Calculated properties

a-Si<sub>2</sub>N<sub>2</sub>O with mixed termination (1.7 NH<sub>2</sub> + 3.4 OH + 3.4 NH per nm²), reaction O-H* + HfCl4 → O-HfCl3* + HCl, 1.18 nm² surface unit cell, gas-phase pressure of 10 Pa by transition-state theory on optB88-vdW//r2SCAN+rVV10 (remark: r2SCAN+rVV10 missed its lab check on sticking probabilities; its edge-sharing tetrahedra may be unusually reactive; one patch of a glass that a learned potential made; the saddle may be that of another motion; the slab has a lower form) => log10 of the reactive sticking coefficient at 250 °C 0.0
Si in Fd-3m, in compression along [111], other stresses relaxed by DFT (r2SCAN) => elastic strain energy per atom under a compressive strain of 0.8% 0.8 meV/atom, elastic strain energy per atom under a compressive strain of 2% 4.9 meV/atom, elastic strain energy per atom under a compressive strain of 4% 20.0 meV/atom, elastic strain energy per atom under a compressive strain of 6% 45.6 meV/atom, elastic strain energy per atom under a compressive strain of 8% 81.7 meV/atom, elastic strain energy per atom under a compressive strain of 10% 127.9 meV/atom
a Si dangling bond (backed by three Si) with N in place of the Si near the interface of HfO2 on Si(001), 0.7 Å into the Si from interface 2, the lower (001) face of Si against HfO2 by hybrid DFT (HSE06) (remark: one site in one model; one charge is only metastable; its depth differs with its charge; this method missed its lab check) => Fermi energy relative to the Si VBM at which charge states 0 and -1 are equally stable 1.73 eV, Fermi energy relative to the Si VBM at which charge states 0 and -2 are equally stable 1.28 eV
CH<sub>3</sub>-terminated amorphous SiO<sub>2</sub> (4.1 Si-CH<sub>3</sub> nm⁻²), Cl atom (bonded to Hf; Cl-Hf 2.32 Å; one of 2 alike) of intact adsorbed HfCl4, surface coverage 0.69 nm⁻² by HSE06 ΔSCF on r2SCAN+rVV10 geometries (remark: its lab check passed, but had no case like this; one small patch, and a learned potential made the glass; at best metastable, as a reacted form is lower) => Cl 2p3/2 binding energy (referenced to the vacuum level of the adsorbate-free surface, calibrated to one measured line) 203.67 eV
reaction PbOF(g) + e⁻ → PbO(g) + F⁻(g) by PBE0-D3(BJ)//ωB97X-D3(BJ) (remark: not checked against measurements) => thermochemical threshold at 0 K -0.32 eV
niobium(100) by RPBE => WF 3.4 eV
the gas-phase dissociative ionization e⁻ + SnCl3(O2CH) → SnCl3⁺ + O2CH + 2 e⁻ by ωB97M-V//ωB97X-D3(BJ) (remark: not checked against measurements) => thermochemical threshold at 0 K 12.33 eV
Ru(0001) (clean surface), reaction Ru(tmm)(CO)3 → Ru(tmm)(CO)3* (between the inhibitors; Ru(tmm)(CO)3 = tricarbonyl(trimethylenemethane)ruthenium) at a full inhibitor layer of pivalic acid (bound by tBuCOOH → C5H9O2* + ½ H2; 3.8 per nm²), less one molecule per cell,, 1.57 nm² surface unit cell, gas-phase pressure of 10 Pa by transition-state theory on r2SCAN+rVV10 (remark: not checked against measurements; from a constrained structure, not a true saddle; the inhibitors move aside, over an unknown barrier; the top may be a constrained point on the way into the layer; with estimated vibrations) => log10 of the pre-exponential factor for the reaction from the adsorbed state in s⁻¹ at 250 °C 12.1, log10 of the rate constant from the adsorbed state in s⁻¹ at 250 °C 6.3
Pca2₁ ZrO<sub>2</sub> with 6.25% Ni on cation sites, compensated by vacancies on 3.12% of O sites, cell and ions relaxed to zero stress, single Zr<sub>30</sub>Ni<sub>2</sub>O<sub>62</sub> SQS cell by r2SCAN+rVV10 => Bader charge of Ni (average) 1.31 e, Bader charge of Zr (average) 2.68 e, Bader charge of O (average) -1.34 e
the reaction CH3CH2C* → CH3CHC* + H* on Rh(211) by harmonic transition-state theory on r2SCAN+rVV10//rev-vdW-DF2 (remark: the same calculation in rev-vdW-DF2 missed its lab check on barriers; the slab's lower magnetic state isn't used) => log10(k<sub>f</sub>/s⁻¹) at 200 °C 8.0, log10(k<sub>f</sub>/s⁻¹) at 300 °C 8.8, log10(k<sub>f</sub>/s⁻¹) at 400 °C 9.4, log10 k<sub>b</sub> (s⁻¹ per site, unit coverages) at 300 °C 5.5
amorphous Ta<sub>2</sub>O<sub>5</sub> with a surface OH density of 4.7 nm⁻², Hf atom (in Cl2HHfO; bonded to O and 2 Cl, and to 3 O of the surface) of the adsorbed product of the step O-HfCl3* + H2O → O-HfCl2(OH)* + HCl (earlier: HfCl4 binds at O-H and loses Cl as HCl), surface coverage 0.79 nm⁻² by HSE06 ΔSCF on r2SCAN+rVV10 geometries (remark: not checked against measurements; one small patch, and a learned potential made the glass; the surface is metastable, as it has a lower form; the product may have lower forms; less sure for a transition metal in a compound) => Hf 4f7/2 binding energy shift relative to Hf bonded to 4 Cl in gas-phase HfCl<sub>4</sub> -2.53 eV
the a fault with a vector of about [0.43 -0.36 0.5], which began as the Al-rich antiphase boundary on (2 1 0) with displacement vector 1/2[1 -1 1] in CsCl-type IrAl by RPBE (remark: not checked against measurements; it slid to another displacement vector as it relaxed) => APB energy, Al-rich limit (μ_Al of elemental Al) 0.581 J/m2
reaction TiBr4(g) + 2 SiHCl3(g) + 2 H2(g) → TiSi(s) + SiCl4(g) + 4 HBr(g) + 2 HCl(g) by ωB97M-V with measured sublimation enthalpies and rev-vdW-DF2's formation energy of the solid (remark: this method missed its lab check) => heat of reaction at 298 K (ΔH) 3.57 eV
H/Si(001)-(2×1), H-covered everywhere but the reaction site, reaction SiH2Cl2(g) → SiHCl2* + H* (dissociative adsorption) at the two atoms of one dimer (bare Ge and bare Ge), 2.36 nm² supercell by transition-state theory on r2SCAN+rVV10 (remark: this method missed its lab check on barriers) => log10 of the rate in s⁻¹ per unoccupied site for gas-phase reactant at 1 Torr crossing the barrier at 400 °C 0.6, log10 of the rate in s⁻¹ per unoccupied site for gas-phase reactant at 1 Torr crossing the barrier at 600 °C 0.8, log10 of the rate in s⁻¹ per unoccupied site for gas-phase reactant at 1 Torr crossing the barrier at 800 °C 1.0, log10 of the rate in s⁻¹ per unoccupied site for gas-phase reactant at 1 Torr crossing the barrier at 1000 °C 1.2, log10(k/s⁻¹) from the adsorbed state at 400 °C 8.7, log10(k/s⁻¹) from the adsorbed state at 600 °C 9.4
H interstitial in an amorphous In-Zn mixed oxide (In:Zn = 1:3 by moles of metal), number of atoms: 153, sample index: 7 by r2SCAN + transition-state theory (remark: a learned potential made the glass; not checked against measurements) => ratio of proton to deuteron diffusion coefficients at 100 °C 1.6, ratio of proton to deuteron diffusion coefficients at 200 °C 1.4, ratio of proton to deuteron diffusion coefficients at 300 °C 1.3, ratio of proton to deuteron diffusion coefficients at 400 °C 1.3
4H-SiC in P63mc, B migration by the vacancy mechanism, path: the lowest for long-range travel within one plane, on C's site, paired with a vacancy of C, charge +1 by DFT (r2SCAN) (remark: a rival form or path lies close; not checked against measurements) => lowest principal value of the elastic dipole difference, saddle point minus orientation-averaged ground state (positive = expansive) -11.9 eV, ΔP<sub>2</sub> (ΔP<sub>1</sub> ≤ ΔP<sub>2</sub> ≤ ΔP<sub>3</sub>), principal values of the saddle-point elastic dipole minus the orientation-averaged ground-state dipole, positive = expansive -1.1 eV, max. principal value of the migration dipole tensor, transition state minus orientational average of the ground state (> 0 for expansion) 23.9 eV